Simulation summary

Compound; Space group; Functional; Alloy formation enthalpy from the Cm parent compounds Pb3Hg3SeTe5 and Pb3Hg3SeS5 [meV/atom]
Hg3Pb3S4SeTe; Cm, monoclinic; DFT (PBEsol); 24.46